| formula | system | functional | remark | result |
|---|---|---|---|---|
| adsorbate-free Rh(111) | Cl atom (bonded to W, and to Rh of the surface; one of 2 alike) of intact adsorbed WCl5, coverage 1.01 per nm² | r²SCAN ΔSCF on r²SCAN+rVV10 geometries | its lab check passed, but had no case like this; includes a rearrangement of the slab; may be in another magnetic state; at best metastable, as a reacted form is lower | Cl 2p3/2 core-level binding energy (CLBE, Fermi-level reference, aligned to one measured peak) 198.40 eV |
| the reaction MoO2Br2* → MoOBr2* + O* on Mo(321) precovered with 12.6 NH per nm² | 1.11 nm² cell | harmonic transition-state theory on r²SCAN+rVV10//rev-vdW-DF2 | the same calculation in rev-vdW-DF2 missed its lab check on clean surfaces' barriers; it may split as it lands; a ligand has nearly left the adsorbed molecule; the barrier may be far too high, as the top wasn't joined to the reactant; no saddle, as the path falls straight to the products; may be too fast, as any rise to the separated fragments isn't counted | log10 k_fwd (s⁻¹) at 200 °C 4.1; log10 k_fwd (s⁻¹) at 300 °C 5.5; log10 k_fwd (s⁻¹) at 400 °C 6.5 |
| clean Si(001)-2×1 with its top two layers of Ge | neutral N atom on Si's site, 2.36 nm² cell | rev-vdW-DF2//r²SCAN+rVV10 | r2SCAN+rVV10 missed its lab check; includes a rearrangement of the surface; the dopant has lost some of that site's bonds | segregation energy from layer 9 to layer 3 (between dimer rows), negative if favorable -0.12 eV |
| gas-phase dissociative electron attachment e⁻ + Zr(tBu)(OMe)3 → Zr(tBu)(OMe)2 + OCH3⁻ | - | B2GP-PLYP-D3(BJ)//ωB97X-D3(BJ) | not checked against measurements | thermochemical onset at 0 K 3.67 eV |
| hydroxylated hexagonal La2O3(0001) surface at a coverage of 10.0 OH nm⁻² | surface O atom (bonded to 3 La, and to B of the adsorbate; 0.8 Å below the adsorbate-free surface's top heavy atom) beside reacted B2H6 (rearranged), coverage 0.83 per nm² | r²SCAN+rVV10 | one of several forms of this termination; the surface is metastable, as it has a lower form; other products may be lower | d_min(O–La) 2.46 Å; d_max(O–La) 2.66 Å; oxygen–boron bond distance to the adsorbate 1.40 Å |
| amorphous In-Ga oxide (In:Ga = 2:1) | O atom (bonded to 1 In and 2 Ga; 2.96 Å from the defect) at an O vacancy (charge 0; the missing O was bonded to 1 In and 2 Ga; nearest metals Ga at 1.5 Å, In at 2.1 Å, Ga at 2.1 Å, In at 3.0 Å and In at 3.5 Å) | HSE06 on r²SCAN geometries | such values missed their lab check; a learned potential made the glass | nuclear quadrupole coupling constant C_Q of ¹⁷O 5.07 MHz |
| (2×1)-reconstructed Ge(100) surface with each dimer atom capped by a single H | etch step (*Ge)2(*GeH)Ge(CH3) + HCl(g) → (*Ge)2GeCl(CH3) + *GeH2 (HCl breaking the Ge-Ge dimer bond), 1.28 nm² cell | r²SCAN+rVV10 | its k-points omit Γ, so the gap may be too wide | slab HOMO energy vs. vacuum before the reaction step -4.78 eV; E_LUMO − E_vac of the slab before reaction -3.39 eV |
| Si3≡Si• dangling bond near the Al2O3/Si(001) interface | 0.5 Å into the Si from interface 2, the lower (001) face of Si against Al2O3, total charge 0, reaction: among the atoms of Si-Cl + H2O, a step that breaks Si-Cl, Al-O and O-H and forms Si-O, Al-Cl and O-H | DFT-HSE06 | one path at one site in one model; not checked against measurements | ΔE_IS relative to a lone neutral passivated DB and H2O gas 0.33 eV |